DFT results

With r2SCAN meta-GGA, we obtain for MnCo$_2$Ga$_8$ (110) in Cmmm, no. 65 a surface energy of 1.23 J/m².

With r2SCAN+rVV10, we obtain for NaF (110) (rock salt structure) covered by Ag (111) a spacing of 2.63 Å.

With r2SCAN+rVV10, we obtain for Fm-3m PaN(110) on Fd-3m LiZn(110) a work of separation of 1.75 J/m², a shortest distance across of 2.09 Å and a contact potential of -1.10 eV.

With r2SCAN+rVV10 with HSE06 band edges, we obtain for the tetragonal TeO$_2$ (110)/monoclinic YTaO$_4$ (010) heterojunction a valence offset (film less substrate) of 1.48 eV and a conduction offset (film less substrate) of -0.0297 eV.

Calculations on β-Ga$_2$O$_3$/β-(In$_{0.125}$Ga$_{0.875}$)$_2$O$_3$ on a (010) β-AlIn$_{0.5}$Ga$_{0.5}$O$_3$ substrate with a dielectric-dependent hybrid with spin–orbit coupling (remark: this method failed a lab check: barrier for holes) yield a hole barrier from the first layer into the second of 0.0462 eV.

Calculations on P63/mmc Cd(0001) on P63/mmc Ru(10-11), fit 3 with r2SCAN+rVV10 yield a work of separation of 2.80 J/m², a shortest distance across of 2.69 Å and a contact potential of -1.16 eV.

With r2SCAN+rVV10, we obtain for cubic TiC (100) with a rock-salt PaN (100) overlayer a work of separation of 2.29 J/m², a shortest distance across of 2.46 Å and a contact potential of -1.69 eV.

With r2SCAN+rVV10, we obtain for tetragonal RbN$_3$ (112) with a fcc Ag (100) overlayer (remark: this method failed a lab check: work of separation) a work of separation of 0.439 J/m².